Calculations on an ultrathin sheet of hexagonal ordered GaTe0.5Se0.5 (P63mc, no. 186) (1 monolayer) with r²SCAN+D3(BJ) yield a mean nearest-neighbour (NN) spacing of 2.497 Å, a distance between the outermost atomic planes of 4.844 Å and a cell parameter a of 3.917 Å.

Calculations on hexagonal InLaPt (P-62m, no. 189) with DFT-LDA yield a mean density of states in a window of roughly ±0.4 eV centred on E_F of 0.673 states/eV per atom.

With PET-MAD-S 1.6+D3(BJ) (machine-learned potential), we obtain for monoclinic InN4Sc2Y (C2/m, no. 12) a min. optical phonon freq. at Γ (imag. as negative) of 131.1 cm-1.

Calculations on Pb replacing Al (PbAl) (next to 3 P and 1 Sb) in orthorhombic ordered AlP0.5Sb0.5 (Pmm2, no. 25) (1 in every 12 substituted) with DFT (r2SCAN) (remark: doubtful) yield a total magnetization of the cell of 0.309 Bohr magnetons and a maximum atom-resolved spin moment of 0.035 Bohr magnetons.

With hybrid DFT (HSE06), we obtain for a monoclinic CdP4(010) slab (P21/c, no. 14) (5.1 Å thick film) (remark: doubtful: the cells may differ in a second way, such as a distortion that only some of them made, so their differences needn't come from the stated change) a calculated E_g^dir of 1.150 eV. Experimentally, bulk CdP4 (monoclinic, P21/c) has a band gap of 1.0 eV.

With PET-MAD-S 1.6 (machine-learned potential), we obtain for tetragonal ordered Zr0.2Ti0.8N (I4/mmm, no. 139) a min. optical phonon freq. at Γ (imag. as negative) of 118.6 cm-1.

Calculations on a neutral Hf-on-Zr antisite (site 2 of 2) in Zr3HfO8 (Amm2) (24-atom cell, from the pure elements) with SevenNet-0 (machine-learned potential) yield a formation enthalpy of -0.60 eV.

With DFT (PBE), we obtain for the (010) surface of Ti2N2O (Cmc21) (12.1 Å film) a mean nearest-neighbour (NN) spacing of 1.833 Å, a vertical distance between the film's topmost and bottommost nuclei of 11.83 Å and a shortest interatomic distance of 1.761 Å.